Computed values

As4Te4ICl3 (R3m) by hybrid DFT (HSE06) -> theoretical minimum direct band gap 1.67 eV